Computed values

triclinic CaCuHg<sub>2</sub>F<sub>8</sub> (P-1) by r2SCAN+U -> distance to the convex hull 38 meV/atom, density 6.70 g/cm3, energy of formation including the spin-orbit interaction -2.309 eV/atom
rhombohedral Ba<sub>3</sub>Pd<sub>7</sub>Pt<sub>2</sub> (R-3m) by r²SCAN -> E<sub>form</sub> -0.52 eV/atom
trigonal HfZr<sub>3</sub>N<sub>2</sub> (P-3m1) by r²SCAN -> electron occupation of the 5d subshell per hafnium atom 2.6, Hf 5d-band center vs. E<sub>F</sub> (occupied states) -2.18 eV, electron occupation of the 4d subshell per zirconium atom 2.7, Zr 4d-band center vs. E<sub>F</sub> (occupied states) -2.07 eV, electron occupation of the 2p subshell per nitrogen atom 4.1, N 2p-band center vs. E<sub>F</sub> (occupied states) -5.01 eV
triclinic LiV<sub>3</sub>O<sub>6</sub> (P1) by r2SCAN+U -> E(VB) − E(VB−1) in the spin channel of the valence-band maximum 0.08 eV